Calculated properties

| crystal | space group | case | theory | result |
|---|---|---|---|---|
| CrB-type vanadium monoboride | No. 63 | - | r2SCAN meta-GGA | density of states within about 0.2 eV of the Fermi level 0.290 states/eV per atom; mean Fermi velocity 4.148 10⁵ m/s |
| Ga1 Mn1 | No. 221 | - | HISS | density of states within about 0.2 eV of the Fermi level 0.342 states/eV per atom; spin polarisation near the Fermi level -15.21 %; largest spin moment on one atom 4.452 μB |
| hexagonal Pd2Ge | P-62m | +1.8% shear strain between [0001] and [11-20] | r2SCAN meta-GGA | density of states within about 0.2 eV of the Fermi level 0.238 states/eV per atom; energy relative to the unstrained cell 1.250 meV/atom; shear stress 1.472 GPa |
| Sn3TaC | Pm-3m | - | r2SCAN meta-GGA | density of states within about 0.2 eV of the Fermi level 0.725 states/eV per atom |
| Al2 Cu1 Ga1 La1 | No. 44 | constrained to the LaPdGaAl<sub>2</sub> lattice | r2SCAN meta-GGA | density of states within about 0.2 eV of the Fermi level 0.282 states/eV per atom; Drude plasma energy (mean over directions) 4.393 eV; resistivity times mean free path, ρλ (mean over directions) 18.98 10⁻¹⁶ Ω m² |
| MgZnGa | P63/mmc | - | r2SCAN meta-GGA | density of states within about 0.2 eV of the Fermi level 0.279 states/eV per atom; Drude plasma energy (mean over directions) 8.300 eV; Drude plasma energy (in the basal plane) 7.085 eV; Drude plasma energy (along c) 10.31 eV; resistivity times mean free path, ρλ (mean over directions) 9.170 10⁻¹⁶ Ω m²; resistivity times mean free path, ρλ (in the basal plane) 11.37 10⁻¹⁶ Ω m² |
| Au2 La1 Zn2 | No. 139 | - | vdW-DF-cx | density of states within about 0.2 eV of the Fermi level 0.571 states/eV per atom; shear modulus (Hill average) 24.46 GPa; Young's modulus (Hill average) 67.54 GPa; elastic constant C11 109.5 GPa; elastic constant C12 77.81 GPa; elastic constant C13 85.92 GPa |
| Ge1 Nb1 Si5 Ta2 | No. 5 | - | LAK | density of states within about 0.2 eV of the Fermi level 0.328 states/eV per atom |